DFT results

| Crystal | System | Theory | Remark | Result |
|---|---|---|---|---|
| CH4 on GaN(0001) carrying Cl at a 3:4 ratio to the top Ga atoms | molecular adsorption, coverage 0.95 nm⁻² | r²SCAN+rVV10 | the slab has an unscreened polarization field | adsorbate net charge from Bader analysis 0.00 e; adsorbate-induced shift of the vacuum level -0.02 eV |
| HfH(NH) on the Hf/N-terminated (100) surface of HfN | - | rev-vdW-DF2 | - | q_ads (Bader) -0.58 e; adsorbate-induced work function change, one adsorbate per 1.03 nm² 0.28 eV; maximum harmonic vibrational wavenumber of the adsorbate 3434 cm^-1 |